First-principles data

* Ga2PbBr6 (R3): rVV10 elastic stiffness coefficient c13 6.54 GPa, elastic stiffness coefficient c33 22.86 GPa, elastic stiffness coefficient c44 5.25 GPa, ν_H 0.300
* Sc2RuSn (P4/mmm): GGA-PBEsol elastic stiffness coefficient c13 76.50 GPa, elastic stiffness coefficient c33 89.05 GPa, elastic stiffness coefficient c44 40.34 GPa, intraband plasma frequency ω_p (isotropic average) 3.898 eV, unscreened plasma energy in the basal plane 3.761 eV, Drude plasma frequency for light polarized along c 4.158 eV
* Hf2OSe (R3m): GGA-PBEsol elastic stiffness coefficient c13 155.3 GPa, elastic stiffness coefficient c33 225.8 GPa, elastic stiffness coefficient c44 85.09 GPa, intraband plasma frequency ω_p (isotropic average) 4.912 eV, unscreened plasma energy in the basal plane 4.989 eV, ρ × λ (directional average) 12.67 10⁻¹⁶ Ω m²
* SrSc2HfO6 (P-3m1): r²SCAN elastic stiffness coefficient c13 120.5 GPa, elastic stiffness coefficient c33 267.2 GPa, elastic stiffness coefficient c44 50.58 GPa, ν_H 0.346, v_L (polycrystal) 6.373 km/s, S-wave velocity of the polycrystalline material 3.090 km/s
* Zn5In2S8 (I-4m2): GGA-PBEsol elastic stiffness coefficient c13 47.09 GPa, elastic stiffness coefficient c33 81.11 GPa, elastic stiffness coefficient c44 38.45 GPa, ν_H 0.296, v_L (polycrystal) 4.716 km/s, S-wave velocity of the polycrystalline material 2.540 km/s
* Lu2SiS (R-3m): GGA-PBEsol elastic stiffness coefficient c13 58.51 GPa, elastic stiffness coefficient c33 142.7 GPa, elastic stiffness coefficient c44 79.63 GPa, ν_H 0.274, v_L (polycrystal) 4.075 km/s, S-wave velocity of the polycrystalline material 2.272 km/s
* MoNiCu (P-6m2): GGA-PBEsol elastic stiffness coefficient c13 123.5 GPa, elastic stiffness coefficient c33 499.9 GPa, elastic stiffness coefficient c44 77.65 GPa, ν_H 0.299, v_L (polycrystal) 6.255 km/s, S-wave velocity of the polycrystalline material 3.346 km/s
* CaSc3 (P-6m2): GGA-PBEsol elastic stiffness coefficient c13 20.03 GPa, elastic stiffness coefficient c33 71.19 GPa, elastic stiffness coefficient c44 15.40 GPa, intraband plasma frequency ω_p (isotropic average) 1.910 eV, unscreened plasma energy in the basal plane 1.997 eV, Drude plasma frequency for light polarized along c 1.723 eV
* Ir2CoAl3 (P4/mmm): HSE elastic stiffness coefficient c13 138.9 GPa, elastic stiffness coefficient c33 250.7 GPa, elastic stiffness coefficient c44 139.1 GPa, largest atomic spin magnetic moment 1.264 μ_B, ν_H 0.243, v_L (polycrystal) 5.707 km/s
* ordered Cs0.5K0.5LiTe (P-3m1): GGA-PBEsol elastic stiffness coefficient c13 14.30 GPa, elastic stiffness coefficient c33 26.02 GPa, elastic stiffness coefficient c44 12.55 GPa, ν_H 0.244, v_L (polycrystal) 2.986 km/s, S-wave velocity of the polycrystalline material 1.737 km/s
* Be3HgS3Se (P3m1): GGA-PBEsol elastic stiffness coefficient c13 43.94 GPa, elastic stiffness coefficient c33 194.4 GPa, elastic stiffness coefficient c44 35.17 GPa, ν_H 0.276, v_L (polycrystal) 5.257 km/s, S-wave velocity of the polycrystalline material 2.924 km/s
* V3Mn2Fe (P4/mmm): r²SCAN (remark: doubtful) elastic stiffness coefficient c13 43.32 GPa, elastic stiffness coefficient c33 228.5 GPa, elastic stiffness coefficient c44 93.30 GPa, largest atomic spin magnetic moment 2.857 μ_B, ν_H 0.162, v_L (polycrystal) 5.752 km/s
* Ga2ZnGeO6 (R3): GGA-PBEsol elastic stiffness coefficient c13 117.8 GPa, elastic stiffness coefficient c33 319.7 GPa, elastic stiffness coefficient c44 62.17 GPa, ν_H 0.326, v_L (polycrystal) 7.031 km/s, S-wave velocity of the polycrystalline material 3.574 km/s
* ordered Ta0.5Nb0.5Ni (P4/mmm): GGA-PBEsol elastic stiffness coefficient c13 177.7 GPa, elastic stiffness coefficient c33 307.5 GPa, elastic stiffness coefficient c44 113.4 GPa, ν_H 0.386, v_L (polycrystal) 4.958 km/s, S-wave velocity of the polycrystalline material 2.136 km/s
* ScCu2Ga (P4/mmm): GGA-PBEsol elastic stiffness coefficient c13 100.1 GPa, elastic stiffness coefficient c33 150.7 GPa, elastic stiffness coefficient c44 25.98 GPa, intraband plasma frequency ω_p (isotropic average) 5.130 eV, unscreened plasma energy in the basal plane 5.398 eV, Drude plasma frequency for light polarized along c 4.547 eV
* NaIn2BiI6 (R3): HISS elastic stiffness coefficient c13 9.67 GPa, elastic stiffness coefficient c33 12.76 GPa, elastic stiffness coefficient c44 4.45 GPa, ν_H 0.384, v_L (polycrystal) 1.889 km/s, S-wave velocity of the polycrystalline material 0.819 km/s
* ordered Mg0.4Cd0.2Zn0.4Se (I-4m2): GGA-PBEsol elastic stiffness coefficient c13 46.78 GPa, elastic stiffness coefficient c33 71.73 GPa, elastic stiffness coefficient c44 24.92 GPa, ν_H 0.345, v_L (polycrystal) 4.178 km/s, S-wave velocity of the polycrystalline material 2.033 km/s
* TaAgPtNi (I-4m2): GGA-PBEsol elastic stiffness coefficient c13 189.7 GPa, elastic stiffness coefficient c33 321.5 GPa, elastic stiffness coefficient c44 103.7 GPa, intraband plasma frequency ω_p (isotropic average) 3.516 eV, unscreened plasma energy in the basal plane 4.122 eV, Drude plasma frequency for light polarized along c 1.762 eV
* CaZnSe2 (R-3m): HSE elastic stiffness coefficient c13 38.70 GPa, elastic stiffness coefficient c33 110.9 GPa, elastic stiffness coefficient c44 21.63 GPa, ν_H 0.377, v_L (polycrystal) 4.171 km/s, S-wave velocity of the polycrystalline material 1.852 km/s
* InGaScP3 (P6_3mc): GGA-PBEsol elastic stiffness coefficient c13 48.78 GPa, elastic stiffness coefficient c33 123.7 GPa, elastic stiffness coefficient c44 9.29 GPa, ν_H 0.377, v_L (polycrystal) 5.004 km/s, S-wave velocity of the polycrystalline material 2.220 km/s
* Al2B2P3Sb (R3m): GGA-PBEsol elastic stiffness coefficient c13 48.88 GPa, elastic stiffness coefficient c33 236.2 GPa, elastic stiffness coefficient c44 48.61 GPa, ν_H 0.247, H_V (empirical estimate) 9.098 GPa, v_L (polycrystal) 7.229 km/s
* ScZnPO (R-3m): GGA-PBEsol elastic stiffness coefficient c13 68.07 GPa, elastic stiffness coefficient c33 210.7 GPa, elastic stiffness coefficient c44 61.82 GPa, ν_H 0.279, v_L (polycrystal) 6.509 km/s, S-wave velocity of the polycrystalline material 3.602 km/s
* TaPd (P4/mmm): GGA-PBEsol elastic stiffness coefficient c13 163.6 GPa, elastic stiffness coefficient c33 370.0 GPa, elastic stiffness coefficient c44 129.1 GPa, intraband plasma frequency ω_p (isotropic average) 6.555 eV, unscreened plasma energy in the basal plane 6.570 eV, Drude plasma frequency for light polarized along c 6.527 eV
* scandium aluminate (R3c): GGA-PBEsol elastic stiffness coefficient c13 99.26 GPa, elastic stiffness coefficient c33 254.4 GPa, elastic stiffness coefficient c44 103.8 GPa, ν_H 0.270, v_L (polycrystal) 8.948 km/s, S-wave velocity of the polycrystalline material 5.026 km/s; vs measured: ScAlO3 (Pnma): longitudinal speed of sound = 9.25 km/s (polycrystal, bulk density 4.15 g/cm3); ScAlO3 (perovskite, Pnma): transverse speed of sound = 5.72 km/s (isotropic aggregate)
* BaAs2B2O7 (R32): GGA-PBEsol elastic stiffness coefficient c13 55.46 GPa, elastic stiffness coefficient c33 103.4 GPa, elastic stiffness coefficient c44 25.04 GPa, ν_H 0.305, v_L (polycrystal) 5.673 km/s, S-wave velocity of the polycrystalline material 3.003 km/s
* CsCaLaI6 (P312): LDA (remark: doubtful: it relaxed to a cell whose proportions differ from the given one's by over 8%) elastic stiffness coefficient c13 9.00 GPa, elastic stiffness coefficient c33 16.04 GPa, elastic stiffness coefficient c44 3.58 GPa, ν_H 0.386, v_L (polycrystal) 2.089 km/s, S-wave velocity of the polycrystalline material 0.902 km/s
* Ba2AuCu (R3m): GGA-PBEsol elastic stiffness coefficient c13 8.51 GPa, elastic stiffness coefficient c33 21.74 GPa, elastic stiffness coefficient c44 4.53 GPa, ν_H 0.314, v_L (polycrystal) 2.225 km/s, S-wave velocity of the polycrystalline material 1.158 km/s
* Mg2Cd4S3Se3 (P3m1): GGA-PBEsol elastic stiffness coefficient c13 39.89 GPa, elastic stiffness coefficient c33 83.27 GPa, elastic stiffness coefficient c44 13.84 GPa, ν_H 0.367, v_L (polycrystal) 4.107 km/s, S-wave velocity of the polycrystalline material 1.880 km/s
* PdSnTe2 (R-3m): GGA-PBEsol elastic stiffness coefficient c13 61.77 GPa, elastic stiffness coefficient c33 92.57 GPa, elastic stiffness coefficient c44 51.07 GPa, intraband plasma frequency ω_p (isotropic average) 6.950 eV, unscreened plasma energy in the basal plane 6.732 eV, Drude plasma frequency for light polarized along c 7.366 eV
* Cs2Rb2OAt2 (I4/mmm): HSE elastic stiffness coefficient c13 4.13 GPa, elastic stiffness coefficient c33 16.76 GPa, elastic stiffness coefficient c44 1.73 GPa, ν_H 0.306
* CrSn2 (I4/mmm): LDA elastic stiffness coefficient c13 90.14 GPa, elastic stiffness coefficient c33 150.0 GPa, elastic stiffness coefficient c44 85.30 GPa, ν_H 0.262, v_L (polycrystal) 4.769 km/s, S-wave velocity of the polycrystalline material 2.710 km/s
* SrPd2Sb (R-3m): GGA-PBEsol elastic stiffness coefficient c13 26.35 GPa, elastic stiffness coefficient c33 77.46 GPa, elastic stiffness coefficient c44 15.11 GPa, intraband plasma frequency ω_p (isotropic average) 4.849 eV, unscreened plasma energy in the basal plane 5.830 eV, Drude plasma frequency for light polarized along c 1.604 eV